Simulation summary

[transition-state theory on optB88-vdW//r2SCAN+rVV10] a-Al2O3 (7.2 OH/nm²), reaction O-[C3H9Si]* + AlMe2(OiPr) → O-AlMe(OiPr)* + [C3H9Si]Me (AlMe2(OiPr) = isopropoxodimethylaluminium) at a full inhibitor layer of (dimethylamino)trimethylsilane (bound by SiMe3(NMe2) + H* → SiC3H9* + C2H7N; 2.7 per nm²), 1.11 nm² cell, gas at 10 Pa (remark: not checked against measurements; one patch of a glass that a learned potential made; the slab has a lower form; with estimated vibrations): log10 of the rate constant of the reaction from the adsorbed state in s⁻¹ (250 °C) = -1.9
[transition-state theory on rev-vdW-DF2//r2SCAN+rVV10] a-HfO2 (6.7 OH/nm²), reaction [C6H5N]H* + Hf(NEtMe)4 → [C6H5N]Hf(NEtMe)3* + HNEtMe (Hf(NEtMe)4 = tetrakis(ethylmethylamido)hafnium) at a full inhibitor layer of aniline (bound by aniline + OH* → C6H6N* + H2O; 4.2 per nm²), 1.19 nm² cell, gas at 10 Pa (remark: not checked against measurements; a higher saddle may lie on the way; an unconfirmed saddle; crowded by its periodic images; one patch of a glass that a learned potential made; with estimated vibrations): log10 of the rate constant of the reaction from the adsorbed state in s⁻¹ (250 °C) = -13.5
[transition-state theory on optB88-vdW//r2SCAN+rVV10] amorphous Si3N4 film surface with NH2 and NH site densities of 4.3 and 4.3 nm⁻², respectively, reaction N-[C3H7Cl2Si]* + MoO2Cl2 → N-MoOCl2(O[C3H7Cl2Si])* at a full inhibitor layer of trichloro(propyl)silane (bound by Si(nPr)Cl3 + H* → SiC3H7Cl2* + HCl; 2.6 per nm²), 1.16 nm² cell, gas at 10 Pa (remark: not checked against measurements; its edge-sharing tetrahedra may be unusually reactive; one patch of a glass that a learned potential made; the slab has a lower form; the top may be a constrained point on the way into the layer; with estimated vibrations): log10 of the rate constant of the reaction from the adsorbed state in s⁻¹ (400 °C) = -5.5
[transition-state theory on rev-vdW-DF2//r2SCAN+rVV10] amorphous SiO2 with a methylated surface, used as a model of SiOCH, having 2.8 Si-CH3 and 1.4 OH per square nanometer, reaction O-H* + Hf(MeCp)2Me2 → O-Hf(MeCp)Me2* + MeCpH (Hf(MeCp)2Me2 = dimethylbis(methylcyclopentadienyl)hafnium), 1.45 nm² cell, gas at 10 Pa (remark: this method missed its lab check on sticking probabilities; one patch of a glass that a learned potential made; the slab may have a lower form; with estimated vibrations): log10 of the rate constant of the reaction from the adsorbed state in s⁻¹ (250 °C) = -0.5